Task: estimate the B3PW91 result for PbSnSSe [Cm, No. 8] (remark: doubtful: it includes the strain energy of another functional's geometry).
Answer: energy of mixing from Pb2SSe and Sn2SSe in the C2/m structure -7.555 meV/atom

Task: estimate the MACE-MPA-0+D3(BJ) (machine-learned potential) result for rhombohedral Sb2Te3 ([11-20], [0001] shear strain component = +3.6%).
Answer: energy relative to the unstrained cell 3.329 meV/atom and shear stress 0.939 GPa

Experiment gives SnO2 (P42/mnm) a = 4.737, c = 3.186 Å (rutile, low temperature) and a density of 6.99 g/cm³ (cassiterite, pure material).
Task: estimate the DFT-PBEsol result for tetragonal rutile SnO2.
Answer: lattice constant a 4.773 Å, lattice constant c 3.217 Å, density 6.830 g/cm³, mean distance to the nearest neighbour 2.067 Å, shortest distance from Sn to its first shell of neighbours 2.067 Å and longest distance from Sn to its first shell of neighbours 2.073 Å

Task: estimate the WC result for SnFe2Ge [Fm-3m, No. 225] (cell parameters taken from Fe2AlGe).
Answer: density of states within about 0.2 eV of the Fermi level 0.567 states/eV per atom, mean Fermi velocity 1.834 10⁵ m/s and largest spin moment on one atom 0.000 μB

Task: estimate the DFT (LDA) result for Pt3WS8 [P-3m1, No. 164] (remark: doubtful: it relaxed to a cell whose proportions differ from the given one's by over 8%).
Answer: energy of formation -0.5 eV/atom

Q: What does DFT-PBEsol give for In2B3N5 [I-4m2, No. 119] (under 2 GPa pressure)?
A: The lowest optical phonon at the zone centre (negative if imaginary) is 36.99 cm⁻¹.

Q: What does WC give for Pd7Cu [Fm-3m]?
A: The volume is 14 Å³/atom.

Task: estimate the DFT-r2SCAN result for SiTe2 [I-42d, No. 122] (-1.6% uniaxial strain parallel to [001]) (remark: without LO-TO splitting).
Answer: top optical phonon 379 cm-1

Q: What does DFT-PBEsol give for Ti2PbO5 [Pmmn, No. 59] (under 1.5 GPa pressure)?
A: The volume is 13 Å³/atom.

Task: estimate the DFT-HSE06 result for ReNbTa2 [Fm-3m, No. 225].
Answer: theoretical band gap 0.0 eV

Task: estimate the DFT (LDA) result for In7P5As2 [R3m, No. 160] (remark: doubtful: it includes the strain energy of another functional's geometry).
Answer: energy of formation -0.2 eV/atom

Task: estimate the DFT-r2SCAN result for Cu2In [I4/mmm].
Answer: volume 15 Å³/atom